HSE06 predicts that Mo3Ge2Si4 [C222] has a conduction-band effective mass of 0.42 mₑ. r2SCAN predicts that monoclinic calcium pyrophosphate [C2/m] has a conduction-band effective mass of 0.53 mₑ. MS-B86bl gives NaAlTe2 [R-3m] a conduction-band effective mass of 0.30 mₑ. SCAN+rVV10 predicts that tetragonal SbAsO4 [I41/a] has a conduction-band effective mass of 0.56 mₑ. r2SCAN predicts that Cs2Ga2SeTe3 [C2] has a conduction-band effective mass of 0.50 mₑ. HSE06 gives orthorhombic AgBiSe [Pnma] (remark: doubtful: the gap is so narrow that the bands may be inverted) a conduction-band effective mass of 0.05 mₑ. r2SCAN+D3(BJ) gives rhombohedral Na2PtI6 [R-3] a conduction-band effective mass of 1.58 mₑ. LDA predicts that monoclinic NaAlSe2 [C2] has a conduction-band effective mass of 0.35 mₑ. LDA predicts that monoclinic PbZn3SSe3 [Cm] has a conduction-band effective mass of 0.28 mₑ. HSE06 predicts that cubic Ra2ZnTeO6 [Fm-3m] has a conduction-band effective mass of 0.23 mₑ. AM05 gives triclinic BaBS3 [P1] a conduction-band effective mass of 1.26 mₑ. LDA gives trigonal BaMg5P4 [P-3m1] a conduction-band effective mass of 0.40 mₑ.